crystal	space group	system	functional	result	experiment
D022 VPt3	-	-	HSE06	density of states within about 0.4 eV of the Fermi level 0.594 states/eV per atom; spin polarisation near the Fermi level 41.11 %; largest spin moment on one atom 1.881 μB	VPt3 (phase not stated): ordered moment = 1 μB (for V, 1.7 K, atomically ordered)
Au8Cu3	C2/m	neutral Au vacancy (site 4 of 4), 33-atom cell	HSE06	density of states within about 0.4 eV of the Fermi level 0.242 states/eV per atom	-
ZrS2	Fd-3m	-	PBEsol	energy of formation -1.59 eV/atom	ZrS2 (hexagonal, P-3m1): formation enthalpy = -577.4 kJ/mol (298 K)
InGaTe (indium gallium telluride)	P3m1	(11-20) facet, 8.3 Å thick film	PBEsol	density of states within about 0.2 eV of the Fermi level 0.291 states/eV per atom	-